a-HfO₂ (6.7 OH/nm²), reaction HfCl4 → HfCl3* + Cl* at a full inhibitor layer of benzenethiol (bound by PhSH + OH* → C6H5S* + H2O; 4.2 per nm²), less one molecule per cell,, in-plane cell area 1.19 nm², pressure of the gas 10 Pa by transition-state theory on ωB97M-V//r2SCAN+rVV10 (remark: not checked against measurements; one patch of a glass that a learned potential made; the top may be a constrained point on the way into the layer; with estimated vibrations) → log k (base 10, k in s⁻¹) for the surface reaction from the adsorbed state at 250 °C 4.1